DFT results

Within HSE06 (relaxed in HSE06), N on O's site in amorphous Ga-Zn oxide (Ga:Zn = 1:2) (mean over sites) (remark: a learned potential made the glass; not checked against measurements, and a related check on crystals missed) is found to have a U_eff of 0.26 eV.

a Ga vacancy near the interface of pseudomorphic In0.5Ga0.5As on InP(001) (5.2 Å into the In0.5Ga0.5As from interface 1, at a site bonded to 4 As) was studied in r²SCAN (remark: one site in one model; the defect moves or rebonds away from this site; a broken-symmetry spin state; the same calculation in HSE06 missed its lab check), where its effective correlation energy U_eff at charge state -1 equals -0.09 eV.

Within HSE, N interstitial near the SiO$_{2}$/Si$_{3}$N$_{4}$ interface (z = 1.2 Å into a-SiO$_{2}$ (z = 0 at interface 1), nearest bonded atoms 1 N at q = +3 and 3 Si at q = -3) (remark: one site in one model; its rebonding leaves an atom further out short of a bond; the defect moves or rebonds away from this site; not converged with the cell's size; its depth differs with its charge; this method missed its lab check) is found to have an effective correlation energy U_eff at charge state +2 of 1.24 eV and an effective correlation energy U_eff at charge state +1 of 0.36 eV.

O interstitial near the amorphous HfO$_{2}$/amorphous InGaZnO$_{4}$ interface (depth of 4.5 Å in amorphous InGaZnO$_{4}$ from interface 2, 2 O neighbor(s) in charge state +2, 1 In and 2 Zn neighbor(s) in charge state -2) was studied in HISS (remark: one site in one model; not converged with the cell's size; its depth differs with its charge; the same calculation in HSE06 missed its lab check), where its effective correlation energy U_eff at charge state 0 equals 0.54 eV.

Within r²SCAN, a near-interfacial As vacancy in the HfO$_{2}$/InAs(001) heterostructure (In-terminated substrate) (5.0 Å deep in InAs, measured from interface 1 (upper cation-terminated (001) face of InAs against HfO$_{2}$), 4 In neighbours) (remark: one site in one model; the same calculation in HSE06 missed its lab check) is found to have an effective correlation energy U_eff at charge state +2 of -0.56 eV, an effective correlation energy U_eff at charge state +1 of 0.97 eV, an effective correlation energy U_eff at charge state 0 of -0.26 eV and an effective correlation energy U_eff at charge state -1 of 0.57 eV.

Within TASK, an ordinary Ge–Ge bond in the vicinity of the interface of nitrided GeO$_{2}$ with (001) germanium (1.1 Å into the Ge from interface 2, at a site bonded to 3 Ge + 1 N) (remark: one site in one model; its rebonding leaves an atom further out short of a bond; the same calculation in HSE06 missed its lab check) is found to have an effective correlation energy U_eff at charge state +1 of -1.60 eV.

H interstitial near the Si$_{2}$N$_{2}$O–Si(001) interface (z = 0.1 Å into a-Si$_{2}$N$_{2}$O (z = 0 at interface 2), nearest bonded atoms 1 N at q = +1 and 1 Si at q = -1) was studied in HSE (remark: one site in one model; its depth differs with its charge; this method missed its lab check), where its effective correlation energy U_eff at charge state 0 equals -1.01 eV.

V_O near the interface of amorphous Al$_{2}$O$_{3}$ deposited on monolayer WSe$_{2}$ (interface 2, depth 4.9 Å into a-Al$_{2}$O$_{3}$, 3 aluminum neighbors) was studied in TASK (remark: one site in one model; not converged with the cell's size; a lower structure may be missing; the same calculation in HSE06 missed its lab check), where its effective correlation energy U_eff at charge state +1 equals -0.90 eV.

interstitial O near the interface of amorphous SiO2 on amorphous InGaZnO4 (model 2) (6.3 Å into the amorphous InGaZnO4 from interface 2, bonded to 1 Ga + 1 In + 1 Zn at charge +2, bonded to 1 Ga + 1 In + 1 Zn at charge -2) was studied in HSE (remark: one site in one model; the defect moves or rebonds away from this site; not converged with the cell's size; its depth differs with its charge; this method missed its lab check), where its effective correlation energy U_eff at charge state -1 equals -0.72 eV.

Within HISS, a near-interfacial As vacancy in the Al$_{2}$O$_{3}$/InAs(001) heterostructure (In-terminated substrate) (2.0 Å deep in InAs, measured from interface 1 (upper cation-terminated (001) face of InAs against Al$_{2}$O$_{3}$), 4 In neighbours) (remark: one site in one model; a nearby site is lower; a lower state of another sort isn't counted; includes a wider rearrangement of the stack; the defect moves or rebonds away from this site; not converged with the cell's size; a charge may be bound only by the small cell; the same calculation in HSE06 missed its lab check) is found to have an effective correlation energy U_eff at charge state +1 of 1.21 eV and an effective correlation energy U_eff at charge state 0 of 0.06 eV.

V_N near the Al$_{2}$O$_{3}$/Al$_{0.25}$Ga$_{0.75}$N(0001) interface (depth 3.5 Å in Al$_{0.25}$Ga$_{0.75}$N, interface 2 = N-polar (000-1) Al$_{0.25}$Ga$_{0.75}$N meeting Al$_{2}$O$_{3}$, 4 Ga nearest neighbours) was studied in r²SCAN (remark: one site in one model; not converged with the cell's size; the same calculation in HSE06 missed its lab check), where its effective correlation energy U_eff at charge state +2 equals -0.24 eV.

H interstitial near the interface between HfO$_{2}$ and In-terminated InP(001) (6.2 Å into the InP from interface 2, the lower cation-terminated (001) face of InP against HfO2, bonded to 1 P at charge +1, bonded to 1 In at charge -1) was studied in TASK (remark: one site in one model; its depth differs with its charge; the same calculation in HSE06 missed its lab check), where its effective correlation energy U_eff at charge state 0 equals -0.87 eV.

an O vacancy near the interface of amorphous HfO2 on amorphous Al2O3 (3.0 Å into the amorphous Al2O3 from interface 1, at a site bonded to 3 Al) was studied in r²SCAN (remark: one site in one model; not converged with the cell's size; a lower structure may be missing; the same calculation in HSE06 missed its lab check), where its effective correlation energy U_eff at charge state +1 equals -0.64 eV.

Within HISS, interstitial H near the interface of nitrided SiO2 on Si(110) (z = 5.1 Å into a-SiO$_{2}$ (z = 0 at interface 2), nearest bonded atoms 1 O at q = +1 and 1 Si at q = -1) (remark: one site in one model; its depth differs with its charge; the same calculation in HSE06 missed its lab check) is found to have an effective correlation energy U_eff at charge state 0 of -1.77 eV.

a Si vacancy near the interface of SiO2 on 4H-SiC(1-100) (1.0 Å into the 4H-SiC from interface 1, at a site bonded to 3 C + 1 O) was studied in HISS (remark: one site in one model; the defect moves or rebonds away from this site; includes a wider rearrangement of the stack; the same calculation in HSE06 missed its lab check), where its effective correlation energy U_eff at charge state +1 equals 0.98 eV and its effective correlation energy U_eff at charge state 0 equals 0.50 eV.

N interstitial near the amorphous Al$_{2}$O$_{3}$/amorphous InGaZnO$_{4}$ interface (1.1 Å into the amorphous InGaZnO4 from interface 1, bonded to 1 Ga + 2 O at charge +3, bonded to 1 Al + 1 Ga + 1 O + 1 Zn at charge -1) was studied in HISS (remark: one site in one model; the same calculation in HSE06 missed its lab check), where its effective correlation energy U_eff at charge state +1 equals 0.41 eV and its effective correlation energy U_eff at charge state 0 equals 0.35 eV.

Within HISS, O_i near the SiO$_{2}$/Al$_{0.25}$Ga$_{0.75}$N interfaces (polar faces of Al$_{0.25}$Ga$_{0.75}$N) (0.5 Å into the amorphous SiO2 from interface 2, the N face, (000-1), of Al0.25Ga0.75N against SiO2, bonded to 1 Ga + 1 Si at charge +2, bonded to 1 Ga + 1 Si at charge -2) (remark: one site in one model; includes a wider rearrangement of the stack; the defect moves or rebonds away from this site; not converged with the cell's size; the same calculation in HSE06 missed its lab check) is found to have an effective correlation energy U_eff at charge state +1 of 0.73 eV.

interstitial H near the interface of amorphous La2O3 on amorphous SiO2 (1.6 Å into the amorphous La2O3 from interface 1, bonded to 1 La + 1 O at charge +1, bonded to 3 La at charge -1) was studied in HISS (remark: one site in one model; the H stays a proton, with its electrons on the stack's own atoms; not converged with the cell's size; its depth differs with its charge; the same calculation in HSE06 missed its lab check), where its effective correlation energy U_eff at charge state 0 equals -3.27 eV.

Within r²SCAN, N on O's site near the interface of amorphous HfO2 on amorphous InGaZn4O7 (1.7 Å into the amorphous HfO2 from interface 2, at a site bonded to 3 Hf) (remark: one site in one model; includes a wider rearrangement of the stack; not converged with the cell's size; its depth differs with its charge; the same calculation in HSE06 missed its lab check) is found to have an effective correlation energy U_eff at charge state +3 of -1.17 eV, an effective correlation energy U_eff at charge state +2 of -0.11 eV and an effective correlation energy U_eff at charge state +1 of 0.64 eV.

Zn replacing Hf near the interface of an amorphous HfO$_{2}$ layer on amorphous InGa$_{3}$Zn$_{2}$O$_{8}$ (interface 2, depth 2.5 Å into a-HfO$_{2}$, 6 oxygen neighbors) was studied in TASK (remark: one site in one model; includes a wider rearrangement of the stack; involves a charge at which the stack's own anions bond to each other; not converged with the cell's size; the same calculation in HSE06 missed its lab check), where its effective correlation energy U_eff at charge state +1 equals -1.01 eV, its effective correlation energy U_eff at charge state 0 equals 1.39 eV and its effective correlation energy U_eff at charge state -1 equals -0.75 eV.

Within HSE, H_i near the interface between amorphous SiO$_{2}$ and β-Ga$_{2}$O$_{3}$(-201) (0.1 Å into the β-Ga2O3 from interface 2, bonded to 1 O at charge +1, bonded to 1 Ga at charge -1) (remark: one site in one model; the H stays a proton, with its electrons on the stack's own atoms; its depth differs with its charge; this method missed its lab check) is found to have an effective correlation energy U_eff at charge state 0 of -2.56 eV.

Within HISS, V_O near the Al$_{2}$SiO$_{5}$/GaN(0001) interface (d = 1.1 Å into a-Al$_{2}$SiO$_{5}$ from interface 2 (GaN N face (000-1) / Al$_{2}$SiO$_{5}$), site bonded to 2×Al + 1×Si) (remark: one site in one model; a lower structure may be missing; the same calculation in HSE06 missed its lab check) is found to have an effective correlation energy U_eff at charge state +1 of -1.31 eV.

oxygen interstitial near the interface between orthorhombic Hf$_{0.5}$Zr$_{0.5}$O$_{2}$(100) and amorphous SiO$_{2}$ (within amorphous SiO$_{2}$, 4.4 Å off interface 1, attached to 2 Si in charge state q = 0, to 2 Si in charge state q = -2) was studied in TASK (remark: one site in one model; the defect moves or rebonds away from this site; not converged with the cell's size; its depth differs with its charge; the same calculation in HSE06 missed its lab check), where its effective correlation energy U_eff at charge state -1 equals 2.47 eV.

Within TASK, O_i near the interface between amorphous Al$_{2}$O$_{3}$ and β-Ga$_{2}$O$_{3}$(-201) (0.7 Å into the β-Ga2O3 from interface 1, bonded to 3 Ga at charge +1, bonded to 3 Ga at charge -2) (remark: one site in one model; the defect moves or rebonds away from this site; its depth differs with its charge; the same calculation in HSE06 missed its lab check) is found to have an effective correlation energy U_eff at charge state 0 of 2.06 eV.